Calculated properties

| formula | space group | system | theory | remark | result |
|---|---|---|---|---|---|
| rutile-type ruthenia | - | - | hybrid DFT (HSE06) | - | maximum local moment m_max 1.07 μ_B; J_s 0.00 T |
| Ba4Y3AgAl4O15 | P6_3mc | - | hybrid DFT (HSE06) | - | theoretical VBM–CBM gap 4.66 eV |
| Ag2ZnSiTe4 | I-42m | (105) surface | DFT (r2SCAN) | perhaps lowered by a distortion | surface energy σ 0.33 J m⁻² |
| Bi2MgB4O10 | P2_1/c | - | hybrid DFT (HSE06) | - | theoretical VBM–CBM gap 4.16 eV |
| SiAs4S8 | I-4 | carriers: holes | full matrix elements in PBEsol, on HSE06's bands | - | mobility of holes computed using the full matrix elements 2 cm2/V·s |
| NaCa2C6S2 | R3m | spin-orbit: if heavy | DFT (r2SCAN) | - | electrical resistivity due to phonon scattering at 300 K in the direction of highest conductivity (r²SCAN plus any spin-orbit coupling correction) 6.81 μΩ cm; ratio of worst-direction to best-direction resistivity in r2SCAN, after any SOC correction 538.30; phonon-limited electrical resistivity at 77 K from the Ziman formula 0.69 μΩ cm; d ln ρ_e-ph/dT at T = 300 K (r2SCAN, SOC-corrected where applicable) 0.685 % per K; Drude relaxation time at 300 K (r2SCAN, with any spin-orbit correction) 40.6 fs; ħω_p (r2SCAN, incl. any SOC correction) 3.44 eV |
| TlTaW2Te6 | P-62m | - | r²SCAN+rVV10 | - | theoretical density 8.45 g/cc; energy above the convex hull of competing phases 68 meV per atom; atomization energy per atom 4.42 eV atom⁻¹ |
| CoIr2Se4 | Fd-3m | - | hybrid DFT (HSE06) | - | theoretical VBM–CBM gap 1.26 eV |
| LuYGaSbO7 | C2/c | - | DFT (r2SCAN) | - | E_form -2.82 eV atom⁻¹ |
| BeGa2GeN4 | Pc | - | DFT (r2SCAN) | - | theoretical density 5.61 g/cc; energy above the convex hull of competing phases 11 meV per atom; atomization energy per atom 4.76 eV atom⁻¹ |
| Be2Al2O5 | Cm | - | DFT (r2SCAN) | - | high-frequency dielectric constant ε_∞ (r2SCAN) 2.72 |
| La8YCd | P4/m | - | DFT (r2SCAN) | - | maximum local moment m_max 0.34 μ_B; J_s 0.00 T; magnitude of the spin polarization at the Fermi level 0.00 %; energy of the lowest non-ferromagnetic order relative to the ferromagnetic state -19.3 meV per magnetic atom |